DFT results

We ran GGA-PBEsol on a neutral mercury monovacancy in cubic Hg2Sb2O7 in Fd-3m (vs. pure elements, 44 atoms/cell) (remark: doubtful: a missing or small moment may come from starting with too little spin, or none) and found that its defect formation enthalpy ΔHf is 3.5 eV.
When monoclinic vanadium tin oxide (VSn2O6) in C2/m is calculated with evGW0@r2SCAN, the theoretical band gap is 2.3 eV.
We ran SevenNet-0 (machine-learned potential) on a neutral titanium monovacancy (site 3 of 4) in rhombohedral titanium vanadium aluminum carbide (Ti4VAl2C3) in R3m (vs. pure elements, 40 atoms/cell) and found that its defect formation enthalpy ΔHf is 4.2 eV.
We ran mBEEF on a neutral lanthanum monovacancy in tetragonal La-Pd-Bi compound La2Pd2Bi in P4/mbm (vs. pure elements, 30 atoms/cell) (remark: doubtful: it includes the strain energy of another functional's geometry) and found that its defect formation enthalpy ΔHf is 3.3 eV.
We ran rVV10 on a two-dimensional crystal of monoclinic tantalum molybdenum sulfide (TaMo2S6) in Cm (2 ML) and found that its theoretical band gap is 0.0 eV.
We ran rVV10 on a two-dimensional crystal of monoclinic Hf3TiS2Se6 in C2/m (2 ML) and found that its cleaving energy is 0.4 J m-2.
We ran MS0 on monoclinic hafnium tantalum niobium sulfide (HfTaNb2S8) in C2/m (remark: doubtful: it includes the strain energy of another functional's geometry) and found that its ΔHf is -1.2 eV/atom.
We ran HSE on an indium dopant on an aluminum site (site 1 of 6) in monoclinic Al2AsSb in Pm (1-in-12 replacement) and found that its theoretical width of the largest electronic gap close to EF is 1.190 eV and its theoretical energy gap between occupied and unoccupied states is 1.190 eV.
We ran revTPSS on cubic francium tungsten fluoride (Fr2WF6) in Fm-3m (remark: doubtful: the average over energy may be far from the value at the Fermi level itself, and can even change the other way) and found that its electronic density of states near the Fermi level (within about 0.4 eV) is 0.935 states/eV per atom.
We ran HISS on the (010) surface of orthorhombic rhodium zinc boride (Rh6Zn5B) in Immm (8.9 Å thick layer) and found that its electronic density of states near the Fermi level (within about 0.2 eV) is 0.316 states/eV per atom.
When triclinic BaBiBO4 in P-1 is calculated with PBEsol+D3(BJ), the theoretical width of the largest electronic gap close to EF is 3.033 eV and the theoretical energy gap between occupied and unoccupied states is 3.033 eV.
When Si substituting for As in Ga4N2PAs in Amm2 (1 in 6) is calculated with PBEsol+D3 (remark: doubtful: it includes the strain energy of another functional's geometry), the energy of substitution is 1.1 eV.
We ran GGA-PBEsol on GaAl4PAs4 in Imm2 and found that its harmonic average of the effective mass of holes over crystal directions is 0.229 mₑ, its modulus of rigidity (Hill average) is 41.54 GPa, its Hill-averaged Young's modulus is 105.0 GPa, its VRH Poisson's ratio is 0.264 and its estimated Vickers hardness (empirical correlation) is 6.273 GPa.
When a (100) slab of scandium aluminum nitride (Sc2AlN3) (approximately 11 Å thick, {211} in cubic notation, with indium replacing the outermost scandium) is calculated with EV93, the electronic density of states near the Fermi level (within about 0.2 eV) is 0.450 states/eV per atom.
When Ca2Ni2Zn in Immm is calculated with r²SCAN, the cell length a is 4.120 Å, the cell length b is 5.245 Å and the lattice constant c is 8.752 Å.
We ran r2SCAN+D3(BJ) on a sheet of Hf3TiSe8 in R-3m (1 layer) and found that its cleaving energy is 0.3 J m-2.
We ran GGA-PBEsol on the (100) surface of RhCo8 in I4/mmm (11.2 Å film) and found that its electronic density of states near the Fermi level (within about 0.2 eV) is 1.238 states/eV per atom, its spin polarisation in the vicinity of the Fermi level is -58.80 % and its highest spin moment of any atom is 1.901 μ_B.
We ran HSE on neutral selenium on the sulfur site (next to 4 Cd) in triclinic Cd4HgS2Se3 in P1 (30-site supercell) and found that its theoretical width of the largest electronic gap close to EF is 1.279 eV and its theoretical energy gap between occupied and unoccupied states is 1.279 eV.
When an iron dopant on a cobalt site in hexagonal francium cobalt fluoride (FrCoF3) in P6_3/mmc (1-in-6 replacement) is calculated with r2SCAN+rVV10 (remark: doubtful: the run may have ended in a false, metastable or unconverged electronic or spin state), the theoretical width of the largest electronic gap close to EF is 0.800 eV and the theoretical energy gap between occupied and unoccupied states is 0.000 eV.
When Co3Pt in I4/mmm is calculated with MEAM (force field), the modulus of rigidity (Hill average) is 79.08 GPa, the Hill-averaged Young's modulus is 211.0 GPa, the C11 is 292.1 GPa, the C12 is 179.5 GPa, the C13 is 172.4 GPa and the C33 is 278.2 GPa.
When the (100) surface of tetragonal hafnium nickel zinc nitride (Hf2NiZnN) in P4/nmm (11.9 Å thick layer) is calculated with HSE12, the WF is 3.7 eV.
We ran GGA-PBEsol on orthorhombic BaCaMg2P2H2 in Imma and found that its ΔHf is -0.8 eV/atom.
We ran PET-OMat-S (machine-learned potential) on hexagonal niobium manganese arsenide (NbMnAs) in P-62m (remark: not the ground state) and found that its C44 is 90.85 GPa, its VRH Poisson's ratio is 0.294, its isotropic aggregate VP is 5.134 km/s, its transverse wave speed cT in a polycrystalline solid is 2.775 km/s and its Debye temperature from elastic constants is 374.9 K.
When monoclinic zirconium tantalum platinum germanide (ZrTaPtGe2) in Cm is calculated with GGA-PBEsol, the theoretical band gap is 0.0 eV.